Calculated properties

Crystal, Space group, System, Theory, Remark, Result
Pd_Ti defect 4.7 Å beneath the Si-terminated (111) surface of C54-TiSi2, -, indices refer to a cell with a < b < c, rev-vdW-DF2, this method missed its lab check on pure metals; the clean surface is partly reconstructed, substitutional energy of Pd at the Ti site (μ_Pd and μ_Ti from the pure solids) 1.64 eV
bixbyite In2O3, Ia-3, "vacancy of In, charge -2, spin 1/2, on the In site with 6 O at a mean 2.19 Å, about C1 symmetry, nucleus: O with 4 In at 2.17 to 2.26 Å, 2.73 Å from the atom with the most spin", DD-PBE0 on HSE06 geometries, this charge is never the stable one, ¹⁷O Fermi contact term -4.46 MHz; ¹⁷O axial hyperfine parameter b with A∥ = a + 2b -8.96 MHz; ¹⁷O quadrupole coupling constant 2.00 MHz; Voronoi atomic spin population ρ 0.048 electrons
Al2CuMg, Cmcm, "r2SCAN structure, axes a < c < b", r²SCAN, -, mean Fermi velocity v_F 10.6 ×10⁵ m/s
ZrCuSiP, "P4/nmm, no. 129", structure optimized with r2SCAN, LAK, -, "ρλ along the a axis at constant λ 26.0 ×10⁻¹⁶ Ω m²; resistivity–mean free path product for transport along c, constant-λ approximation 60.3 ×10⁻¹⁶ Ω m²; ρλ product (constant mean free path, from the direction-averaged conductivity) 32.1 ×10⁻¹⁶ Ω m²"
"imidazole adsorbed on W(110), with half a layer of O in threefold hollows (2×1)", -, "undissociated, 0.88 molecules/nm²", r2SCAN+rVV10, "at best metastable, as a reacted form is lower in r2SCAN+rVV10", "surface distortion energy 0.29 eV; adsorbate deformation energy 0.05 eV; adsorbate-slab interaction energy, excluding deformation energies -1.78 eV; nonlocal dispersion contribution to the adsorption energy -0.40 eV"
gas-phase electron-impact dissociative ionization Al(SiH3)Cl + e⁻ → SiH3⁺ + AlCl + 2e⁻, -, -, ωB97M-V//ωB97X-D3(BJ), not checked against measurements, 0 K thermochemical threshold energy 8.85 eV
LaF3(0001), -, "ligand transfer F* + Si(CH3)4 → CH3* + SiF(CH3)3, which hands CH3 to a top La atom (originally bonded to 9 F), 1.33 nm² cell", r2SCAN+rVV10, not checked against measurements; includes a rearrangement after desorption; other bonds change too, desorption energy of the product molecule 0.04 eV
rock-salt YS, "Fm-3m, no. 225", "single-crystalline, specularity parameter p = 0, average over crystal orientations", r2SCAN + a Boltzmann size-effect model, not checked against measurements; its bulk resistivity comes from a calculation that missed its lab check, "line resistivity at 295 K (5 nm CD, aspect ratio 1) 42.9 uOhm cm; line resistivity at 295 K (10 nm CD, aspect ratio 1) 32.7 uOhm cm; line resistivity at 295 K (20 nm CD, aspect ratio 1) 27.9 uOhm cm; line resistivity at 295 K (50 nm CD, aspect ratio 1) 25.3 uOhm cm"
gas-phase DI channel e⁻ + SFCl → 2e⁻ + SCl⁺ + F, -, -, CCSD(T)//ωB97X-D3(BJ), not checked against measurements, 0 K thermochemical threshold energy 13.07 eV
CH3N(CH3)CH2CHN(CH3)CH3 + O → CH3N(CH3)CH2CN(CH3)CH3 + OH reaction with all species adsorbed on Ni(111), -, -, rev-vdW-DF2, -, "stretched C-H bond length in the TS geometry (bond breaking) 1.51 angstrom; d_TS(H-O), forming bond 1.28 angstrom; ν‡ (magnitude of the imaginary frequency, fixed slab) 1586 1/cm; net Bader charge of the adsorbate at the transition state -0.93 e; ZPE difference between transition state and initial state -0.17 eV"
gaseous SbI3, -, name: antimony triiodide, r2SCAN-D4//ωB97X-D3(BJ), not checked against measurements, vertical ionisation energy (VIE) 8.73 eV; adiabatic IE with rearrangement upon ionization 8.79 eV; electron affinity E(optimized neutral) − E(optimized anion) 2.34 eV
Ru2Al3, I4/mmm, "interstitial O, most stable site, O taken from H2O with release of H2", r2SCAN+rVV10 on rescaled r2SCAN geometries, not checked against measurements, solution energy without ZPE correction 1.22 eV; solution energy E_sol with r²SCAN ZPE 1.01 eV
reaction H2O* + O* → 2 OH* on IrAl(110), -, -, non-spin-polarized r2SCAN+rVV10//rev-vdW-DF2 in VASP, the same calculation in rev-vdW-DF2 missed its lab check; these minima needn't be the lowest, forward energy barrier measured from the nearest reactant-side minimum along the reaction path 0.093 eV; transition-state energy relative to the local minimum just after it on the reaction path 0.213 eV
"indium zinc oxide (amorphous, 1 In per 1 Zn)", -, "O atom (bonded to 2 In and 2 Zn; 3.30 Å from the defect) at an O vacancy holding one H (charge +1; as H on metal; the missing O was bonded to 1 In and 3 Zn; nearest metals Zn at 1.9 Å, Zn at 2.0 Å, Zn at 2.1 Å, Zn at 2.7 Å and In at 3.0 Å)", LAK on r2SCAN geometries, such values missed their lab check; a learned potential made the glass; includes a lasting rearrangement of the glass, nuclear quadrupole coupling constant C_Q of ¹⁷O 2.25 MHz
GaN, -, "B replacing Ga complexed with a Ga-site vacancy (B_Ga–V_Ga), charge -2, spin 1/2, about C1 symmetry, nucleus: Ga with 4 N at 1.92 to 2.00 Å, 3.26 Å from the atom with the most spin", DD-PBE0 on HSE06 geometries, the isotropic part lacks core polarization, "isotropic hf interaction constant a of ⁶⁹Ga -5.66 MHz; b(⁶⁹Ga) (axial hf term, A∥ = a + 2b) 0.56 MHz"
reaction YHCl2⁺(g) → YCl2⁺(g) + H(g), -, -, ωB97M-V//ωB97X-D3(BJ), not checked against measurements, 0 K dissociation energy 0.12 eV
decomposition of adsorbed CCHCHCHCCHC to adsorbed CHCCHCHCHC and adsorbed atomic carbon on the Rh(211) surface, -, -, r2SCAN+rVV10//rev-vdW-DF2, not checked against measurements; the slab's lower magnetic state isn't used, "surface reaction energy ΔE, each adsorbate in its own cell -0.63 eV"
bare Co(0001) versus amorphous SiO2 with 4.1 OH per nm², -, "initial uptake of MoO2Br2 with no inhibitor, precursor at 10 Pa", transition-state theory on r2SCAN+rVV10 (no better than guessing on published processes), "this method missed its lab check on sticking probabilities; first steps on ideal surfaces, not a film's selectivity; one patch of a glass that a learned potential made; the limits are for a further step that takes 1 s or no time; the slab has a lower form; this approach missed its lab check on selectivity; uptake on Co(0001) may be too high", lower bound on the orders of magnitude by which uptake is faster on Co(0001) than on SiO2 at 250 °C 2.2; lower bound on the orders of magnitude by which uptake is faster on Co(0001) than on SiO2 at 400 °C 2.8; lower bound on the orders of magnitude by which uptake is faster on Co(0001) than on SiO2 at 550 °C 3.2; upper limit of log10(R_Co(0001)/R_SiO2) for uptake at 250 °C 4.6; upper limit of log10(R_Co(0001)/R_SiO2) for uptake at 400 °C 4.7; upper limit of log10(R_Co(0001)/R_SiO2) for uptake at 550 °C 4.7
initially bare a-HfO2 with 5.0 HF adsorbed per nm², -, 1.20 nm² surface cell, HSE06//r2SCAN+rVV10, "a rebuilt layer, which a real surface needn't reach; one patch of a glass that a learned potential made", ΔE_vac vs. the unmodified surface (referenced to the potential deep in the slab) 0.01 eV
"GaN in the flat-layer P6_3/mmc-type hexagonal structure (planarity imposed), with Mg on 12.5% and Ti on 12.5% of cation sites", -, "zero stress, one Ga36Mg6Ti6N48 special quasirandom structure (SQS)", r2SCAN+rVV10, -, N effective coordination number 3.9; mean bond length around N 1.979 angstrom
4H-SiC, -, "Ge replacing Si complexed with a C-site vacancy (Ge_Si–V_C), 4H polytype, charge +1, spin 1/2, on the hexagonal site of Si and the quasi-cubic site of C, about Cs symmetry, nucleus: Si with 4 C at 1.87 to 1.88 Å, 3.07 Å from the atom with the most spin", HSE06, the isotropic part lacks core polarization, isotropic part of the ²⁹Si hyperfine tensor -13.1 MHz; ²⁹Si anisotropic hyperfine parameter b (with A∥ = a + 2b) -1.37 MHz
the aqueous equilibrium [In(C6H6O7)(H2O)4]⁺ ⇌ [In(C6H5O7)(H2O)4] + H⁺, -, "ligand, in any protonation state: citrate", r2SCAN-D4/SMD//B3LYP-D4 with 12 explicit outer waters, the same calculation in ωB97M-V/SMD missed its lab check; the method's mean absolute error on like measurements is 2.6 log units, acid ionization constant (pK_a) at 25 °C -1.2
the aqueous oxidation of the Si-H bond of SiH(GeH3)2-H (a cluster model of SiGe) by HO2⁻, -, "3 further explicit waters, etchant at 1 mol/L, multistep oxidation", ωB97M-V/SMD//B3LYP-D4, this method missed its lab check, "relative Gibbs energy of the pre-reactive complex (25 °C, separated reactants as zero) 20.5 kJ mol⁻¹; Gibbs free energy of the first transition state (Si-O bond formation) relative to the separated reactants at 25 °C 29.9 kJ mol⁻¹; ΔG(separated reactants → intermediate adduct) at 25 °C 15.2 kJ mol⁻¹; second transition-state free energy at 25 °C for oxygen–hydrogen bond formation with hydrogen transfer and cleavage of the Si–H and O–O bonds, referenced to infinitely separated reactants 88.2 kJ mol⁻¹; relative free energy of the product complex (PC) at 25 °C, with the sum of the isolated reactants set to zero -412.6 kJ mol⁻¹"
gaseous RhS2, -, name: rhodium disulfide, CCSD(T)//ωB97X-D3(BJ), "not checked against measurements; a ground state's spin is unsure; a species has a lower, rearranged form; lacks the spin-orbit correction", vertical ionisation energy (VIE) 9.01 eV; electron affinity E(optimized neutral) − E(optimized anion) 2.99 eV
gaseous V(NH2)4, -, -, ωB97M-V//PBE0-D3(BJ), -, spin multiplicity of the ground state 2
cadmoselite (CdSe), -, W replacing Cd (W_Cd), r2SCAN+rVV10 with HSE06 band edges, -, zero-phonon line (ZPL) for hole capture at q = +1 1.33 eV
a-InGaZnO4 cooled at a rate of 270 × 10¹² K/s, -, "O atom (neighbours Ga at 1.82 Å (which has 4 O), In at 2.10 Å (5 O), In at 2.45 Å (6 O)), quench 4, defect-free, rearranged to lower energy, 1 eV broadening, energies calibrated to expt. ZnO peak", r2SCAN with half a core hole, not checked against measurements; a learned potential made the glass, O K-edge σ_abs at peak 1 of 3 0.79 Mb; peak absorption cross section at the oxygen K edge (2nd peak out of 3) 1.04 Mb; O K-edge XANES peak cross-section (peak 3 of 3) 0.42 Mb
Pd, "Fm-3m, no. 225", "interstitial C atom (C_i), lowest-energy site, C coordinated by 6 Pd", r²SCAN, "run without spin, though r2SCAN would give the crystal moments", d_min(C-Pd) 2.02 angstrom; C offset from the nearest ideal Pd position 1.96 angstrom
reaction of H3PO4 with Ge(OH)(GeH3)3 in aqueous solution to form H2O and P(O)(OH)2(OGe(GeH3)3), -, "1 M in pure H2O, no dissociation, no explicit solvent waters", ωB97M-V/SMD//B3LYP-D4, checked against only a few measurements, Δ_rG(25 °C) -17.3 kJ mol⁻¹; E_el(products) − E_el(reactants) -40.3 kJ mol⁻¹
a proton bound to O at the 180° domain wall on (010) in polar orthorhombic (Pca21) HfO2, -, "with the tetragonal pattern reversed and the polar layers in register, which is locally Pbca, charge +1, defect at (0.25, 0.75, 0.25) of the non-polar parent's cell, 3-fold O site, one defect per 53 Å² of wall, wall moving with oxygen crossing the cation plane", r2SCAN+rVV10, "not checked against measurements; uncorrected for its images' field, which can attract the wall", "energy barrier for the domain wall to step through the defect in the easier direction 0.797 eV; E_a for the wall step through the defect, harder direction 0.836 eV; maximum cumulative energy rise as the domain wall passes the defect, easier direction 0.929 eV; overall activation energy for the domain wall to cross the defect, harder direction 0.942 eV"
AlN(10-10) with one NH2 on each surface Al atom and one H on each surface N atom, -, "surface N atom (bonded to 3 H and Al; donating an H bond to N, donating an H bond to S; 0.1 Å above the adsorbate-free surface's top heavy atom) beside reacted H2S (split into SH (with no bond to the surface) and H (on N)), at a coverage of 1.08/nm²", r2SCAN on r2SCAN+rVV10 geometries, other products may be lower, "ground-state Bader charge of N -1.53 e; final-state partial charge on N from Bader analysis, including the charge of the core hole -1.40 e"
substitutional Co at a site 2.2 Å below the Ir(111) surface, -, -, rev-vdW-DF2, "this method missed its lab check on pure metals; its moment differs between functionals, so its structure may too", substitutional formation energy referenced to ferromagnetic solid Co and to solid Ir -0.02 eV; segregation energy E_seg with respect to the same type of site at a depth of 4.4 Å (negative if this site is favoured) -0.22 eV